LaYSc$_2$O$_6$ [P$\bar{3}$m1], (1+1) SL by PBE => effective mass of electrons 0.98 mₑ
yttrium orthoscandate [P6$_3$/mmc] by PW91 => effective mass of electrons 0.92 mₑ
SrZnF$_4$ [P4/mmm] by LDA => effective mass of electrons 0.47 mₑ
AlGaN2 [P-4m2], 4 + 4 superlattice by PBEsol+D3(BJ) => effective mass of electrons 0.25 mₑ
cubic barium metatitanate by LDA => effective mass of electrons 0.57 mₑ [experimental value: BaTiO3 (P4mm): electron mass 6.5 m_e (n-type)]
ordered In$_{0.75}$Al$_{0.25}$As$_{0.5}$P$_{0.5}$ [Cm], (2+2) SL by PBEsol => effective mass of electrons 0.05 mₑ
ordered Sn$_{0.5}$Si$_{0.25}$Ge$_{0.25}$C [P3m1], (3+3) SL by PBEsol+D3(BJ) => effective mass of electrons 0.38 mₑ
Sr2MgZnF8 [P4/mmm], 1 + 1 superlattice by PBEsol+D3(BJ) => effective mass of electrons 0.57 mₑ
hexagonal InGaO$_3$ [P6$_3$/mmc] by PBEsol => effective mass of electrons 0.20 mₑ
ordered Sn$_{0.25}$Ge$_{0.25}$Si$_{0.5}$O$_2$ [Pm], (2+2) SL by PBEsol => effective mass of electrons 0.33 mₑ
LaScNb$_2$O$_8$ [Cm] by PBEsol (remark: doubtful) => effective mass of electrons 1.49 mₑ
ordered CdTe$_{0.25}$S$_{0.25}$Se$_{0.5}$ [P3m1], (1+1) SL by r2SCAN+rVV10 => effective mass of electrons 0.09 mₑ